Calculations on gaseous RuF2(OH)⁺ (triplet, cation of: difluoro(hydroxo)ruthenium) with PBE0-D3(BJ)//ωB97X-D3(BJ) yield an electronic energy of the quintet relative to the triplet of 0.09 eV.
Calculations on a single Nb adatom on Ru(0001) (unreacted with the surface) with DFT-PBEsol (remark: the same calculation in r2SCAN+rVV10 missed its lab check; the program warned about an electronic state) yield a binding energy against the free atom (positive if bound) of 7.65 eV.
With LAK on r2SCAN geometries, we obtain for an O atom (bonded to 2 In and 2 Zn at 1.94 to 2.63 Å) in amorphous InGaZnO_x (In/Ga/Zn molar ratio 3/1/2) (defect-free, quenched sample 4) (remark: such values missed their lab check; a learned potential made the glass) a quadrupole coupling C_Q of ¹⁷O of -2.46 MHz.
With ωB97M-V/SMD//B3LYP-D4, we obtain for the fourth transition state in the aqueous cleavage of the Ge-Sn bond of GeF3-SnH3 (a cluster model of GeSn) by HF2⁻ (3 further explicit waters, etchant at 1 mol/L, associative path; at this point: H transfer) an intrinsic atomic orbital charge on the central Ge of 1.98 e and an intrinsic atomic orbital charge on the leaving Sn of 0.11 e.
Calculations on aqueous-phase Si–N bond breaking by NH3 in silicon nitride modeled by the SiF3-NHSiH3 cluster (3 further explicit waters, etchant at 1 mol/L, associative path) with LC-ωPBE-D3(BJ)/SMD//B3LYP-D4 (remark: this method missed its lab check; no saddle was found, so a constrained structure stands in for it; in ωB97M-V/SMD it lies below a neighboring minimum, so is no barrier from that side) yield a Gibbs energy of the first transition state relative to the separated reactants (Si-O forms and H transfer, 25 °C) of 30.9 kJ/mol.
Calculations on the reaction O-H* + Hf(NMe2)4 → O-Hf(NMe2)3* + HNMe2 (Hf(NMe2)4 = tetrakis(dimethylamido)hafnium) at a full inhibitor layer of ethanethiol (bound by EtSH + OH* → C2H5S* + H2O; 3.3 per nm²), less one molecule per cell, on amorphous HfO2 surface bearing 6.7 OH groups per nm² (1.19 nm² cell) with ωB97M-V//r2SCAN+rVV10 (remark: not checked against measurements; an unconfirmed saddle; one patch of a glass that a learned potential made) yield a transition-state energy (relative to the separated reactants) of -1.46 eV and a shift of the transition-state energy by the inhibitor (inhibited less uninhibited surface, each at its best site) of 0.67 eV.
Calculations on an In atom (bonded to 5 O; 3.48 Å from the defect) at an O vacancy (charge 0; the missing O was bonded to 1 In, 2 Ga and 1 Zn; nearest metals Ga at 1.6 Å, In at 1.6 Å, Zn at 1.9 Å, Ga at 3.2 Å and Ga at 3.2 Å) in amorphous InGaZnO_x (In/Ga/Zn molar ratio 1/2/1) with LAK on r2SCAN geometries (remark: such values missed their lab check, which had only other elements; a learned potential made the glass; includes a lasting rearrangement of the glass; the sign means little, as η is near 1) yield a quadrupole coupling C_Q of ¹¹⁵In of 243 MHz.
With r2SCAN-D4//ωB97X-D3(BJ), we obtain for gaseous IrMe2⁺ (triplet, cation of: dimethyliridium) (remark: the singlet is spin-contaminated, so the true gap is probably about twice this) an electronic energy of the singlet relative to the triplet of 0.24 eV.
Calculations on the Ta_Si defect in tetragonal ordered Ge0.25Si0.75 (P-4m2) (an ordered alloy, on the 2g site with 2 Si + 2 Ge neighbours at a mean 2.38 Å) with DD-RSH-CAM (remark: a charge may not be stable; this method missed its lab check on levels) yield a zero phonon line (hole capture at charge 0) of 0.47 eV.
Calculations on cubic InP (indium phosphide) (F-43m) (under a constant hydrostatic pressure of 8 GPa, in tension along [111], other stresses relaxed, stress and strain counted from the hydrostatic state) with DFT-r2SCAN (remark: on a k-mesh that may miss the band edges) yield a theoretical band gap (at 25% tensile strain) of 0.00 eV, a theoretical band gap (at 27.5% tensile strain) of 0.00 eV and a theoretical band gap (at 30% tensile strain) of 0.00 eV.
With DFT-PBEsol, we obtain for wurtzite-structure AlN containing 25 at.% magnesium and 12.5 at.% tantalum relative to total cations ((0001) film at +1% biaxial strain, one quasi-random Al30Mg12Ta6N48 cell, uniform polarization reversal through the layered hexagonal structure) (remark: not checked against measurements) a switching barrier of 133.8 meV per formula unit, an energy of the reversed state relative to the start, with the dopants left in place of -0.5 meV per formula unit and a spontaneous polarization (half the charge switched along c) of 114.8 μC/cm².
With HSE06 + transition-state theory with r2SCAN prefactors, we obtain for vacant O site in amorphous In–Zn oxide (In:Zn = 2:1) (168-atom sample no. 8) (remark: a learned potential made the glass; not checked against measurements; the highest saddle's energy is only estimated; corrected for the glass's own relaxation) a log10 of the defect's diffusivity in cm²/s (charge +2, at 100 °C) of -21.7, a log10 of the defect's diffusivity in cm²/s (charge +2, at 200 °C) of -17.0, a log10 of the defect's diffusivity in cm²/s (charge +2, at 300 °C) of -13.9 and a log10 of the defect's diffusivity in cm²/s (charge +2, at 400 °C) of -11.8.
Calculations on polar Pca2₁ Hf0.5Zr0.5O2 containing La on 6.25% of cation sites together with compensating O-site vacancies on 1.56% of O sites (clamped to the polar phase's (111) plane at -3% biaxial strain, in its own lowest orientation, one quasi-random Hf15Zr15La2O63 cell) with DFT (LDA) (remark: not checked against measurements) yield an energy relative to the polar Pca21 film of -1.2 meV per formula unit.
With HSE06 on r2SCAN geometries, we obtain for a Ga atom (bonded to 4 O at 1.84 to 1.90 Å) in amorphous InGaZnO4 generated with a cooling rate of 3 K/ps (defect-free, quenched sample 5) (remark: such values missed their lab check; a learned potential made the glass) a quadrupole coupling C_Q of ⁷¹Ga of 18.4 MHz.
Calculations on a superlattice built from repeated rutile TiO2/SiO2 (110) bilayers (3 and 1 cation planes in turn, stress-free, space group Pmmm, the ideal rutile cell's axes a ≤ b, single domain at 0 K and fixed strain) with DFT (LDA) (remark: the same calculation in r2SCAN+rVV10 missed its lab check; functionals give different space groups; undoped rutile TiO2 comes out much too soft) yield a lowest principal static permittivity of 42.0, a middle principal static permittivity of 148 and a highest principal static permittivity of 283.
With RPBE, we obtain for Cu(100) with Ru on 1/4 of the lattice sites of the first layer (remark: the slab's magnetism may be an artefact; the added element's arrangement is assumed) a work function of 4.6 eV.
Calculations on an O atom (bonded to 4 In; to 3 In without the defect; 3.98 Å from the defect) at interstitial H (charge -1; as a hydroxyl; nearest metals In at 2.6 Å, In at 2.6 Å, In at 2.8 Å, In at 2.9 Å and In at 3.0 Å) in amorphous-phase In2O3 with DFT-r2SCAN (remark: such values missed their lab check; a learned potential made the glass; it may ionize in a larger cell; metals trap two of the electrons, and in HSE06 such forms are almost never as stable as charge +1; includes a lasting rearrangement of the glass) yield a quadrupole coupling C_Q of ¹⁷O of -2.96 MHz and a field-gradient asymmetry η of 0.41.
With ωB97M-V//ωB97X-D3(BJ), we obtain for the gas-phase ion-pair formation e⁻ + Ga(NHMe)3 → Ga(NHMe)2⁻ + NHMe⁺ (rearranged) + e⁻ (remark: not checked against measurements) a thermochemical threshold energy at 0 K of 7.85 eV.
Calculations on an In atom (bonded to 5 O; 2.74 Å from the defect) at interstitial H (charge +1; as a hydroxyl; nearest metals In at 2.6 Å, Ga at 2.6 Å, In at 2.7 Å, Ga at 2.8 Å and In at 2.8 Å) in amorphous In-Ga-Zn oxide (In:Ga:Zn = 2:1:1) with DFT-r2SCAN (remark: not checked against measurements; a learned potential made the glass; without the cell's charged background, about 0.2 eV higher per unit of positive charge; with the core hole its sign may differ) yield an initial-state In 1s binding-energy shift (relative to its element's mean in the defect-free film) of 0.14 eV and an initial-state In 1s binding-energy shift (relative to the same atom without the defect) of 0.38 eV.
With B2GP-PLYP-D3(BJ)//ωB97X-D3(BJ), we obtain for dissociative electron capture by gaseous HN3 to form atomic nitrogen and N2H⁻ (a loose cluster of fragments) (parent molecule: hydrazoic acid) (remark: not checked against measurements) a thermochemical threshold energy at 0 K of 3.48 eV.
Calculations on polar orthorhombic (Pca21) ZrO2 with Gd on 6.25% of the cation sites and compensating vacancies on 1.56% of the O sites ((111) film at -2% biaxial strain, one quasi-random Zr30Gd2O63 cell, uniform polarization reversal through the tetragonal structure) with DFT-r2SCAN (remark: the same calculation in r2SCAN+rVV10 missed its lab check; the polar phase is strongly distorted; real films switch at far lower fields) yield an intrinsic coercive field from the path's steepest slope (forward) of 6.4 MV/cm and an intrinsic coercive field from the path's steepest slope (backward) of 4.6 MV/cm.
Calculations on an In atom (bonded to 5 O at 2.05 to 2.18 Å) in amorphous InGaZnO_x (In/Ga/Zn molar ratio 1/1/2) (defect-free, quenched sample 2) with DFT-r2SCAN (remark: such values missed their lab check, which had only other elements; a learned potential made the glass) yield a quadrupole coupling C_Q of ¹¹⁵In of 329 MHz and a field-gradient asymmetry η of 0.35.
With r2SCAN+rVV10//PBE0-D3(BJ), we obtain for the gas-phase reaction NH2CH2CH2NH2 → CH2CHNH2 + NH3 (remark: not checked against measurements) a reaction enthalpy at 298 K of 28.4 kJ/mol.
Calculations on the addition channel of the gas-phase RuO4 + HI reaction leading to RuO3(OH)I with ωB97X-D3(BJ) yield a Hirshfeld charge on the Ru in the first reactant of 1.07 e, a H-I distance (reacting bond in the second reactant) of 1.61 Å and a H-I Mayer bond order (reacting bond in the second reactant) of 0.99.